When a neutral Si vacancy (14-fold site) in TiTaSi4 (F222) (36-atom cell) is calculated with DFT (PBEsol), the DOS near EF (about ±0.4 eV) is 0.336 states/eV per atom. We ran DFT (PBEsol) on Hf_Na (site 1 of 3) in BaNa4K (P-6m2, #187) (4.17% Hf) and found that its DOS near EF (about ±0.4 eV) is 0.802 states/eV per atom. When neutral V_Lu in cubic Cu5Lu (24-atom cell) is calculated with r2SCAN+SOC, the DOS near EF (about ±0.4 eV) is 0.434 states/eV per atom. When a neutral S vacancy (site 3 of 6) in TiSnTaS6 (P3m1) (36-atom cell) is calculated with DFT (PBEsol), the DOS near EF (about ±0.4 eV) is 0.255 states/eV per atom. When CuZnO2 (P3m1) is calculated with DFT (PBEsol), the DOS near EF (about ±0.4 eV) is 0.634 states/eV per atom. We ran r2SCAN meta-GGA on Cl_C (site 1 of 3) in Ta4C3 (R3m, #160) (1 in 12) and found that its DOS near EF (about ±0.4 eV) is 0.353 states/eV per atom. We ran DFT (PBE) on Mo_Nb in Al6NbTi (Cmmm, #65) (1 in 4) and found that its DOS near EF (about ±0.4 eV) is 0.314 states/eV per atom. When Mn_Ni (next to 3 Ag, 1 Cu, 6 Ni and 4 Sn) in Sn2CuAgNi4 (R-3m, #166) (25% Mn) is calculated with WC, the DOS near EF (about ±0.4 eV) is 0.642 states/eV per atom, the DOS spin polarization near EF is -21.78 %, the net μ_spin per cell is 3.738 μB and the largest atomic spin magnetic moment is 3.457 μB. When Ge substituting for Al (4-fold site) in Pt3Al7 (Im-3m) (7.14% Ge) is calculated with DFT-LDA (remark: doubtful), the DOS near EF (about ±0.4 eV) is 0.234 states/eV per atom. We ran DFT-LDA on Sb_Pb in PbTiS2Se2 (P3m1, #156) (1 in 4) and found that its DOS near EF (about ±0.4 eV) is 0.436 states/eV per atom. We ran DFT (PBE) on Cu3Li (Fmmm, #69) (under -0.5% of biaxial strain in the (110) plane) and found that its DOS near EF (about ±0.4 eV) is 0.322 states/eV per atom. When NbMoN2 (P3m1) is calculated with r2SCAN meta-GGA, the DOS near EF (about ±0.4 eV) is 0.318 states/eV per atom. We ran DFT (PBEsol) on neutral V_Zr in B1 zirconium monocarbide (32-atom cell) and found that its DOS near EF (about ±0.4 eV) is 0.269 states/eV per atom. We ran WC on SrPd2As2 (P4/mmm) and found that its DOS near EF (about ±0.4 eV) is 0.421 states/eV per atom. When Ag_Mg (next to 10 Mg and 2 Sn) in SnMg6As (Amm2, #38) (8.33% Ag) is calculated with DFT-LDA, the DOS near EF (about ±0.4 eV) is 0.347 states/eV per atom. We ran rVV10 on Sb_S (next to 3 Nb) in MoNbS4 (P-6m2, #187) (2.78% Sb) (remark: doubtful: the average over energy may be far from the value at the Fermi level itself, and can even change the other way) and found that its DOS near EF (about ±0.4 eV) is 0.355 states/eV per atom. When Sn_Si in FeB-type titanium monosilicide (1 in 16) is calculated with r2SCAN meta-GGA, the DOS near EF (about ±0.4 eV) is 0.388 states/eV per atom. When neutral V_P in Ga2NP (R3m, #160) (28-atom cell) is calculated with DFT (PBEsol), the DOS near EF (about ±0.4 eV) is 0.102 states/eV per atom. We ran WC on neutral Hf_Ta in TaHfC2 (P4/mmm, #123) (32-atom cell) and found that its DOS near EF (about ±0.4 eV) is 0.232 states/eV per atom. We ran r2SCAN meta-GGA on InNbScC (P63mc, #186) and found that its DOS near EF (about ±0.4 eV) is 0.331 states/eV per atom. When neutral Co_P (next to 3 Co and 2 Ni) in Ni3Co3P2As4 (Cm, #8) (24-atom cell) is calculated with DFT (PBE), the DOS near EF (about ±0.4 eV) is 0.579 states/eV per atom, the DOS spin polarization near EF is -19.25 %, the net μ_spin per cell is 3.281 μB and the largest atomic spin magnetic moment is 1.801 μB. We ran r2SCAN+rVV10 on Mo2W3Si10 (Fmmm, #69) and found that its DOS near EF (about ±0.4 eV) is 0.094 states/eV per atom. We ran r2SCAN meta-GGA on PtZrSi2 (Pmn21, #31) and found that its DOS near EF (about ±0.4 eV) is 0.310 states/eV per atom. We ran DFT (PBE) on Zr4Hf3N7 (P-1, #2) and found that its DOS near EF (about ±0.4 eV) is 0.326 states/eV per atom.